[r2SCAN meta-GGA] tetragonal ZnPt(CN)₄ in #132, (102) face, terminated by N (out of CN), with C (out of CN) and CN beneath, from the bulk band edges: ionization energy = 7.6 eV